Simulation summary

NH2/H-terminated Si(100)-(2×1) (one of each per dimer, all NH2 on the same side of the dimer row), surface Si atom (bonded to H and 3 Si; 1.7 Å below the surface's top heavy atom; one of 4 alike) / PBEsol ΔSCF on r²SCAN+rVV10 geometries / Si 2p3/2 XPS binding energy on the vacuum scale with single-line experimental calibration 103.62 eV / XPS chemical shift of Si 2p3/2 from the substrate component 0.23 eV